Calculated properties

* ordered Zr0.5Ti0.5NbN2 [#119]: revPBE density of states within about 0.2 eV of the Fermi level 0.458 states/eV per atom
* ordered In0.5Ga0.5N [#166], -2% biaxial strain parallel to (0001): DFT-PBEsol transverse speed of sound in a polycrystal 3.842 km/s, elastic Debye temperature 578.8 K
* TaWN [P3m1]: DFT-PBEsol resistivity from phonons at 300 K (in the basal plane) 40.90 μΩ cm, resistivity from phonons at 300 K (along c) 28.06 μΩ cm, electron-phonon coupling constant λ 1.653, electrons' mean free path at 300 K 1.974 nm
* nickel monoboride [#63], -2.4% biaxial strain parallel to (100): DFT-PBEsol density of states within about 0.2 eV of the Fermi level 0.297 states/eV per atom, mean Fermi velocity 4.324 10⁵ m/s, Drude plasma energy (mean over directions) 4.744 eV, resistivity times mean free path, ρλ (mean over directions) 11.45 10⁻¹⁶ Ω m², energy relative to the unstrained cell 12.28 meV/atom, mean in-plane stress, positive in tension -11.04 GPa
* calcium dicarbide [#139], +0.8% biaxial strain parallel to (100): DFT-PBEsol lattice constant c 6.386 Å, density 2.277 g/cm³, mean distance to the nearest neighbour 1.696 Å, shortest distance from Ca to its first shell of neighbours 2.561 Å, longest distance from Ca to its first shell of neighbours 2.778 Å, strain normal to the (100) plane -0.367 % [measured: unstrained CaC2 (C11 tetragonal, I4/mmm): density 2.22 g/cm³; unstrained CaC2 (C11, I4/mmm): a = 3.88, c = 6.38 Å]
* ordered AlP0.5Sb0.5 [#115], ε = +1.5% along [001], all other strain components zero: PBE+D3 theoretical band gap 0.64 eV
* AuSb2 [Pa-3], at 8 GPa: DFT-PBEsol bulk modulus 127 GPa
* rock-salt NaBr [Fm-3m], at 2 GPa: GW (G₀W₀@PBE) theoretical smallest direct gap 6.893 eV [measured: NaBr (NaCl structure, Fm-3m) at ambient pressure: band gap 7.5 eV (approximate value)]
* MgZn2Se3 (magnesium zinc selenide) [#119]: DFT-PBEsol bulk modulus 59 GPa
* ordered In0.5Al0.5P [#156], same cell size and shape as GaAlP2: DFT-PBE theoretical smallest direct gap 1.919 eV [measured: In0.5Al0.5P (alloy, F-43m): smallest direct gap 2.61 eV (film, 6e+17 carriers per cm³, p-type cladding layer in laser structure, photoreflectance)]
* NbMo2 intermetallic [#139]: PET-MAD-S 1.6 (machine-learned potential) (remark: without LO-TO splitting) highest zone-center phonon 248 cm-1
* VFeP (vanadium iron phosphide) [#216]: PET-OMat-S (machine-learned potential) lowest optical phonon at the zone centre (negative if imaginary) 312.9 cm⁻¹